Fe₂Ni₉Pd (space group #123), substitutional platinum impurity at the nickel site (Pt(Ni)) (site 3 of 4), 1 in 36; DFT-r2SCAN; DOS near EF (about ±0.4 eV): 0.776 states/eV per atom; spin polarization near the Fermi level: -63.47 %; M_tot per cell: 51.4 μ_B; highest spin magnetic moment among all atomic sites: 3.197 μ_B
IrCoCuSi (space group F-43m), neutral Co vacancy, 32-atom cell; DFT-HSE06; DOS near EF (about ±0.4 eV): 0.357 states/eV per atom; spin polarization near the Fermi level: -10.39 %; M_tot per cell: 8.911 μ_B; highest spin magnetic moment among all atomic sites: 1.679 μ_B
In₂Mg₃Zn (space group #123), neutral antisite magnesium on the indium sublattice (Mg(In)), 24-atom cell; LDA (VWN); DOS near EF (about ±0.4 eV): 0.394 states/eV per atom
Hf₂InNb₂ (space group #139), substitutional silver impurity at the indium site (Ag(In)), 1 in 5; HISS; DOS near EF (about ±0.4 eV): 0.711 states/eV per atom
Au₂CuSn₃ (space group #149), neutral antisite copper on the gold sublattice (Cu(Au)) (next to 2 Cu and 6 Sn), 36-atom cell; DFT-r2SCAN; DOS near EF (about ±0.4 eV): 0.358 states/eV per atom
Ga₂NiSc₆ (space group #189), neutral gallium vacancy (V(Ga)), 27-atom cell; DFT-PBEsol; DOS near EF (about ±0.4 eV): 1.315 states/eV per atom; spin polarization near the Fermi level: 4.97 %; M_tot per cell: 6.501 μ_B; highest spin magnetic moment among all atomic sites: 0.283 μ_B
B₆Ca₂N₁₁PSr₈ (space group #99); DFT (LDA); DOS near EF (about ±0.4 eV): 0.285 states/eV per atom
C₂Ge₅Si₅Sn₂ (space group #1), neutral antisite germanium on the tin sublattice (Ge(Sn)) (next to 4 Ge), 28-atom cell; r2SCAN+rVV10; DOS near EF (about ±0.4 eV): 0.094 states/eV per atom
Mo3ReS6Se2 (space group Pmm2); DFT-r2SCAN; DOS near EF (about ±0.4 eV): 0.264 states/eV per atom
Ag₃AuCu₂Ga₄ (space group #38); r2SCAN+SOC; DOS near EF (about ±0.4 eV): 0.290 states/eV per atom
Ir₃Ti₄ (space group #148); DFT-HSE06; DOS near EF (about ±0.4 eV): 0.726 states/eV per atom
Al₆Se₃Te₅ (space group #6); DFT (LDA); DOS near EF (about ±0.4 eV): 0.195 states/eV per atom